DFT results

Calculations on MgHfO3 (R-3) with r2SCAN yield a computed band gap of 5.6 eV.
Calculations on ZnGeN2 (C222) with HSE06 yield a computed band gap of 2.9 eV. As measured, ZnGeN2 (Pna21) has a band gap of 3.4 eV (photoluminescence).
With HSE06, we obtain for MgVO2 (R-3m) a computed band gap of 3.2 eV.
Calculations on BeSiAs2 (Pca21) with DD-RSH-CAM with spin-orbit coupling yield a computed band gap of 1.6 eV.
With GW (G0W0@r²SCAN), we obtain for LuWO4Cl (P4/nmm) a computed band gap of 7.0 eV.
Calculations on PbZr2O2 (I4/mmm) with r2SCAN yield a computed band gap of 0.0 eV.
Calculations on K5AgPb3I12 (Pm) with HSEsol yield a computed band gap of 3.5 eV.
With HSE06, we obtain for Rb2PtTeO5 (Cmcm) a computed band gap of 3.0 eV.
Calculations on Ba3PtO4 (P-1) with r2SCAN yield a computed band gap of 1.1 eV.
Calculations on Tl2TeO3 (P-1) with HSE06 yield a computed band gap of 3.1 eV.
With DD-r²SCANH with spin-orbit coupling, we obtain for ilmenite NaSbO3 a computed band gap of 6.5 eV. As measured, it has a band gap of 3.6 eV (ilmenite).
With HSE06, we obtain for K4Hg2PoSe (R-3m) a computed band gap of 2.1 eV.